{"formula": "AlNbRu₂", "sg": "Fm-3m", "case": "point defect Li_Nb, 25% Li", "xc": "BLYP", "DOS near EF (about ±0.4 eV) [states/eV per atom]": 0.670}
{"formula": "lead hafnate(0 1 0) slab", "sg": "P2₁/m", "case": "5.1 Å film", "xc": "LAK", "EA [eV]": 2.2}
{"formula": "PbSe₂Sn(1 0 0) slab", "sg": "P4/nmm", "case": "8.5 Å film", "xc": "GGA-PBEsol", "mean nearest-neighbour distance [Å]": 2.802, "separation of the film's two opposite outermost atomic planes [Å]": 6.346, "minimum interatomic distance [Å]": 2.770}
{"formula": "HfMnRhTi", "sg": "P4mm", "case": "point defect Hf_Ti[0], 32-atom cell, from the pure elements", "xc": "r²SCAN", "formation energy E_f [eV]": 0.1}
{"formula": "CrRu₂(1 0 0) slab", "sg": "Pnma", "case": "10.3 Å film", "xc": "TM", "DOS near EF (about ±0.2 eV) [states/eV per atom]": 1.042}
{"formula": "MnHgSe2", "sg": "P63/mmc", "xc": "HSE06", "maximum atom-resolved spin moment [Bohr magnetons]": 3.728}
{"formula": "MnNb₈(1 0 0) slab", "sg": "I4/mmm", "case": "4.8 Å film", "xc": "HSE06", "work function Φ [eV]": 3.6}
{"formula": "PbYbZn", "case": "(10-10)-oriented slab, about 8 Å thick, with Li for the outermost Zn", "xc": "TM", "remark": "4f levels left out", "calculated band gap Eg [eV]": 0.0}
{"formula": "C₂PS₃Y₆(0 1 0) slab", "sg": "C2/m", "case": "5.6 Å film", "xc": "MACE-MPA-0 (machine-learned potential)", "γ_surf [J/m^2]": 1.6}
{"formula": "Ca₃Ge₂In₃Ni", "sg": "P-62m", "xc": "GGA-PBEsol", "K0 [GPa]": 61}
{"formula": "B₈VW₃", "sg": "P6/mmm", "xc": "MACE-MPA-0 (machine-learned potential)", "C44 [GPa]": 148.7, "highest phonon frequency at q = 0 for the cell used in the calculation [cm-1]": 893.2, "formation energy referenced to the P6/mmm phases of VB₂ and WB₂ [meV per atom]": -16.96, "Hill-averaged Poisson ratio": 0.240, "longitudinal wave velocity of the polycrystalline aggregate [km s⁻¹]": 6.841, "S-wave velocity of the polycrystalline material [km s⁻¹]": 4.003}
{"formula": "Cl₂PtTe", "sg": "P2₁/m", "case": "point defect Se_Cl (1-fold site), 1 in 16", "xc": "r2SCAN+rVV10", "unit cell dimension a [Å]": 7.741, "unit cell dimension b [Å]": 3.720, "c [Å]": 7.588, "mean distance between the dopant and the closest atom [Å]": 2.559, "relative change in volume per atom [%]": 0.388}
{"formula": "Ba₂O₉SrTi₃", "sg": "Cmm2", "case": "point defect V_O[0] (site 4 of 4), 30-atom cell", "xc": "TASK", "calculated largest gap near EF [eV]": 2.222, "calculated energy of the lowest unoccupied state relative to the highest occupied state [eV]": 0.000}
{"formula": "Ga₂Hf₂Ti(1 0 0) slab", "sg": "P4/mbm", "case": "6.9 Å film", "xc": "HSE06", "remark": "doubtful: it includes the strain energy of another functional's geometry", "γ_surf [J/m^2]": 2.3}
{"formula": "famatinite-type Cu₃SbSe₄", "case": "point defect As_Cu (site 1 of 2), 1 in 12", "xc": "r²SCAN", "unit cell dimension a [Å]": 5.718, "c [Å]": 11.44, "avg. dopant–NN distance (4 neighbors) [Å]": 2.622, "relative change in volume per atom [%]": 3.211}
{"formula": "Rh3In3Ga", "sg": "R-3m", "xc": "GGA-PBEsol", "K0 [GPa]": 150}